{"compound": "W5Si3", "space_group": "I4/mcm", "method": "r²SCAN, for the best-conducting or the mean polarisation", "remark": "above a zero of ε1 at 0.58 eV that is too damped to count", "energy of the lowest plasmon for the best-conducting or the mean polarisation [eV]": 23.79}
{"compound": "Nd4GeTe3", "space_group": "I4/mmm", "method": "r²SCAN, for the best-conducting or the mean polarisation", "remark": "above a zero of ε1 at 1.35 eV that is too damped to count", "energy of the lowest plasmon for the best-conducting or the mean polarisation [eV]": 14.63}
{"compound": "spinel Ti2LiO4", "method": "r²SCAN, for the best-conducting or the mean polarisation", "energy of the lowest plasmon for the best-conducting or the mean polarisation [eV]": 1.57}
{"compound": "K3Cu8Te2S4", "space_group": "C2/m", "method": "r²SCAN+rVV10, for the best-conducting or the mean polarisation", "remark": "above a zero of ε1 at 1.21 eV that is too damped to count", "energy of the lowest plasmon for the best-conducting or the mean polarisation [eV]": 14.22}
{"compound": "tantalum niobium indium carbide TaNb3In2C2", "space_group": "P3m1", "method": "r²SCAN, for the best-conducting or the mean polarisation", "remark": "above a zero of ε1 at 0.82 eV that is too damped to count", "energy of the lowest plasmon for the best-conducting or the mean polarisation [eV]": 17.65}
{"compound": "K5C3N6", "space_group": "Im-3m", "method": "r²SCAN, for the best-conducting or the mean polarisation", "energy of the lowest plasmon for the best-conducting or the mean polarisation [eV]": 0.77}
{"compound": "titanium oxybromide", "space_group": "Pmmn", "method": "r²SCAN, for the best-conducting or the mean polarisation", "energy of the lowest plasmon for the best-conducting or the mean polarisation [eV]": 2.26}
{"compound": "Y4Sb3Te", "space_group": "Pmmm", "method": "r²SCAN+rVV10, for the best-conducting or the mean polarisation", "energy of the lowest plasmon for the best-conducting or the mean polarisation [eV]": 0.94}